{"formula": "low quartz (SiO2)", "case": "Ir_i center, total magnetization (μB): 0 for q = -1, 1 for q = -2, metastable minimum for q = -1", "xc": "DD-r2SCAN", "remark": "such barriers missed their lab check, and real ones can be far lower", "classical electron capture barrier at charge -1 from the configuration coordinate diagram [eV]": 0.16, "nonradiative electron capture barrier in the Marcus approximation, charge state -1 before capture [eV]": 0.26}
{"formula": "gas-phase reaction Ru(C6H6)(C4H6) → Ru(C6H6) + butadiene", "case": "C4H6: butadiene", "xc": "ωB97M-V//PBE0-D3(BJ)", "remark": "not checked against measurements; unsure, as CCSD(T) disagrees", "reaction enthalpy for bond cleavage at 298 K [kJ mol⁻¹]": 332.0, "ΔGr at 298 K and 1 bar [kJ mol⁻¹]": 273, "ΔGr at 500 K and 1 bar [kJ mol⁻¹]": 231, "ΔGr at 700 K and 1 bar [kJ mol⁻¹]": 191}
{"formula": "polar orthorhombic (Pca21) Hf0.5Zr0.5O2 with Y on 6.25% of the cation sites and compensating vacancies on 1.56% of the O sites", "case": "clamped to the polar phase's (001) plane at +2% biaxial strain, in its own lowest orientation, one quasi-random Hf15Zr15Y2O63 cell", "xc": "GGA-PBEsol", "remark": "not checked against measurements", "shortest lattice parameter of the pseudocubic cell [Å]": 4.990, "median of the three pseudocubic lattice parameters [Å]": 5.151, "maximum pseudocubic lattice parameter [Å]": 5.358}
{"formula": "InAs (F-43m) at 6.25% Ga occupancy of the In site (1.1×10²¹ Ga atoms per cm³)", "case": "periodic dopant array, charge state q = 0, cell fixed to the undoped r2SCAN+rVV10 lattice, no SOC", "xc": "HSE06 on r2SCAN geometries", "remark": "not checked against measurements", "free carriers per dopant in the host bands": 0.00, "calculated energy gap of the pure host crystal [eV]": 0.382, "calculated doped-supercell band gap (filled to empty bands, sampled k-points) [eV]": 0.335}